[r2SCAN on HSE06 geometries] 4H-SiC, H_i–V_Si, 4H polytype, charge -2, spin 1/2, on the quasi-cubic site of Si, about C1 symmetry, nucleus: C with 3 Si at 1.78 to 1.79 Å, 3.39 Å from the atom with the most spin (remark: in a test radical the isotropic part was over 25% off the all-electron value): isotropic HFCC for ¹³C = 19.9 MHz, axial component b of the carbon-13 hyperfine tensor (A∥ = a + 2b) = 7.00 MHz
[DD-PBE0 on HSE06 geometries] cubic C in #227, F_C defect, charge 0, spin 3/2, about C3v symmetry, nucleus: C with 4 C at 1.47 to 1.55 Å, 1.47 Å from the atom with the most spin, mean of 3 alike (remark: a state with opposed spins is lower; not HSE06's ground state): isotropic HFCC for ¹³C = -10.0 MHz, axial component b of the carbon-13 hyperfine tensor (A∥ = a + 2b) = 0.54 MHz, ∫(ρ↑ − ρ↓) dV over the atom's Voronoi cell = 0.000 electrons